Calculated properties

BaCuSe2 (100) surface (#129), 9.1-Å-thick slab; DFT-r2SCAN; surface formation energy: 0.55 J/m^2
InAl4P4As (11-20) surface (#160), 5.9-Å-thick slab; DFT-r2SCAN; surface formation energy: 0.96 J/m^2
CaPd2Sn (10-10) surface (#194), 11.8-Å-thick slab; SCAN+rVV10 (remark: doubtful: it includes the strain energy of another functional's geometry); surface formation energy: 1.37 J/m^2
Nb2Ru6B (111) surface (#225), 13.6-Å-thick slab; DFT-PBEsol; surface formation energy: 3.00 J/m^2
Li2TaO3 (010) surface (#12), 13.2-Å-thick slab; DFT (LDA); surface formation energy: 2.23 J/m^2
Y2Ti2O5S2 (101) surface (#139), 3.7-Å-thick slab; r2SCAN+rVV10; surface formation energy: 0.92 J/m^2
Li2CaI4 (110) surface (#12), 13.0-Å-thick slab; DFT-PBEsol; surface formation energy: 0.19 J/m^2
Y8FeGa2 (110) surface (#12), 9.5-Å-thick slab; HSEsol (remark: doubtful: it includes the strain energy of another functional's geometry); surface formation energy: 1.13 J/m^2
Ru5Co (R32), (10-10) surface, 4.0 Å film; PET-OMat-S (machine-learned potential); surface formation energy: 2.99 J/m^2
SrAuZn2Sn (100) surface (#107), 8.9-Å-thick slab; mBEEF (remark: doubtful: it includes the strain energy of another functional's geometry); surface formation energy: 0.81 J/m^2
L21 CeCu2In (110) surface, 9.4-Å-thick slab; DFT-PBEsol; surface formation energy: 1.33 J/m^2
HfTa5W6 (001) surface (#71), 6.8-Å-thick slab; PET-OMat-S (machine-learned potential); surface formation energy: 2.82 J/m^2
ScAgSn (11-20) surface (#187), 11.7-Å-thick slab; DFT-HSE06 (remark: doubtful: it includes the strain energy of another functional's geometry); surface formation energy: 1.05 J/m^2
In8GaBi2 (Immm), (001) surface, 8.1 Å film; vdW-DF3-opt1 (remark: doubtful: it includes the strain energy of another functional's geometry); surface formation energy: 0.56 J/m^2
ScPdSi (11-20) surface (#187), 6.3-Å-thick slab; PET-MAD-S 1.6 (machine-learned potential) (remark: doubtful: the cells may differ in a second way, such as a distortion that only some of them made, so their differences needn't come from the stated change); surface formation energy: 1.79 J/m^2
La3AuS6 (110) surface (#2), 7.1-Å-thick slab; PBEsol+D3 (remark: doubtful: it includes the strain energy of another functional's geometry); surface formation energy: 0.82 J/m^2
Sr2NiGe2 (010) surface (#12), 8.6-Å-thick slab; DFT-PBEsol; surface formation energy: 0.93 J/m^2
ScNi2B2C (100) surface (#139), 10.0-Å-thick slab; DFT-HSE06 (remark: doubtful: it includes the strain energy of another functional's geometry); surface formation energy: 2.46 J/m^2
Ca5PdAg4 (P4/mmm), (110) surface, 5.1 Å film; DFT-PBEsol; surface formation energy: 0.64 J/m^2
Co2Ag (10-11) surface (#164), 8.9-Å-thick slab; DFT-r2SCAN; surface formation energy: 1.26 J/m^2
D022 MoNi3 (100) surface, 3.5-Å-thick slab; DFT-HSE06 (remark: doubtful: it includes the strain energy of another functional's geometry); surface formation energy: 2.71 J/m^2
MgYPt2 (110) surface (#123), 4.9-Å-thick slab; DFT-PBEsol; surface formation energy: 1.15 J/m^2
BeZnTe2 (Pna21), (010) surface, 4.1 Å film; DFT-PBEsol; surface formation energy: 0.33 J/m^2
Zr5MoRh4 (P4/mmm), (110) surface, 9.3 Å film; DFT-HSE06 (remark: doubtful: it includes the strain energy of another functional's geometry); surface formation energy: 1.72 J/m^2